Calculated properties

At the RPBE on rescaled rev-vdW-DF2 geometries level, Pt in place of one Rh atom 0.7 Å below the stepped Rh(211) surface (remark: the same calculation in rev-vdW-DF2 missed its lab check on pure metals) shows an E_sub (Pt replacing Rh, solid Pt and Rh as references) of -0.36 eV and a ΔE_seg (this site minus the equivalent site at 4.5 Å depth) of -0.29 eV.
At the r2SCAN+rVV10 on rescaled rev-vdW-DF2 geometries level, Ru substituting for one Ni atom at a depth of 1.6 Å in Ni/Si-terminated NiSi(010) (axes b < a < c) (remark: the same calculation in rev-vdW-DF2 missed its lab check on pure metals) shows a substitution energy of Ru for Ni relative to solid Ru and ferromagnetic bulk Ni of 0.03 eV and a ΔE_seg (this site minus the equivalent site at 5.0 Å depth) of -0.02 eV.